Within r2SCAN meta-GGA, orthorhombic ordered K₀.₅Na₀.₅CuBr₂ (I222) is found to have a mean electron mass of 0.63 electron masses.
tetragonal Al₃As₂P (I4̄m2) was studied in DFT-LDA (remark: doubtful), where its mean electron mass equals 0.31 electron masses.
triclinic Ga₂SSe₂TeZn (P1) was studied in r2SCAN meta-GGA, where its mean electron mass equals 0.18 electron masses.
Within HSEsol, orthorhombic AlBGaSb₃ (Imm2) is found to have a mean electron mass of 0.15 electron masses.
Ge2MgS2Te (P3m1) was studied in HSEsol+SOC, where its mean electron mass equals 0.27 electron masses.
Within HSE06 hybrid DFT, Ge3Si4C7 (R3m) is found to have a mean electron mass of 0.43 electron masses.
Within TASK, tetragonal AlBeGaSe₄ (I4̄) (remark: doubtful) is found to have a mean electron mass of 0.42 electron masses.
Within DFT (PBEsol), monoclinic CdPb₃Se₄ (C2/m) (remark: doubtful) is found to have a mean electron mass of 0.18 electron masses.
W2STeSe2 (Cm) was studied in r2SCAN+rVV10, where its mean electron mass equals 0.59 electron masses.
Within r2SCAN meta-GGA, tetragonal KNa₂O₄P (I4̄2m) is found to have a mean electron mass of 0.50 electron masses.
rhombohedral AlSSbZn (R3m) was studied in MGGAC, where its mean electron mass equals 0.22 electron masses.
Within DFT (PBEsol), monoclinic Pb₅SrTe₆ (C2/m) is found to have a mean electron mass of 0.15 electron masses.
Within MS1, GaAl3As3Sb (Pmm2) (remark: doubtful: the cell isn't fully relaxed) is found to have a mean electron mass of 0.15 electron masses.
Within rVV10, rhombohedral AsMg₂PSe₆ (R3) is found to have a mean electron mass of 0.64 electron masses.
Within DFT-LDA, monoclinic Li₂N₉Na (C2/m) is found to have a mean electron mass of 1.37 electron masses.
tetragonal AgBeO₄V (I4̄) was studied in r2SCAN meta-GGA, where its mean electron mass equals 2.00 electron masses.
LiYTe2 (R-3m) was studied in r2SCAN meta-GGA, where its mean electron mass equals 0.41 electron masses.
cubic AsPdSc (F4̄3m) was studied in EV93, where its mean electron mass equals 0.85 electron masses.
tetragonal CaAl₂S₄ (calcium thioaluminate) (I422) was studied in revTPSS, where its mean electron mass equals 0.50 electron masses.
Within DFT-LDA, rhombohedral LaLiSTe (R3̄m) is found to have a mean electron mass of 1.13 electron masses.
monoclinic Cu₂MgSeSnTe₃ (Cm) was studied in HSE06 hybrid DFT, where its mean electron mass equals 0.12 electron masses.
tetragonal ordered Cs₀.₅Rb₀.₅CaSb (P4mm) was studied in r2SCAN meta-GGA (remark: doubtful), where its mean electron mass equals 0.65 electron masses.
Within r2SCAN meta-GGA, trigonal Ca₂SnTe₃ (P3̄m1) (remark: doubtful) is found to have a mean electron mass of 0.26 electron masses.
CoBa2I6 (C2/m) was studied in r2SCAN+rVV10 (remark: doubtful), where its mean electron mass equals 4.93 electron masses.
In2GaPAs2 (Imm2) was studied in r2SCAN meta-GGA, where its mean electron mass equals 0.04 electron masses.
hexagonal Be₃MgSe₄ (P6₃mc) was studied in mBEEF, where its mean electron mass equals 0.48 electron masses.
orthorhombic ordered Mg₀.₂₅Cd₀.₇₅S₀.₅Te₀.₅ (Fmm2) was studied in DFT (PBEsol), where its mean electron mass equals 0.11 electron masses.
La2PbSnO6 (R-3) was studied in r2SCAN meta-GGA, where its mean electron mass equals 0.94 electron masses.
rhombohedral ordered Mg₀.₅Cd₀.₂₅Zn₀.₂₅S (R3m) was studied in TASK, where its mean electron mass equals 0.33 electron masses.
Within r2SCAN+D4, monoclinic C₂O₃Sb (C2/m) is found to have a mean electron mass of 1.57 electron masses.
half-Heusler AsIrTi (F4̄3m) was studied in vdW-DF-C09, where its mean electron mass equals 0.60 electron masses.
RbCu3OSe (P3m1) was studied in r2SCAN meta-GGA, where its mean electron mass equals 0.49 electron masses.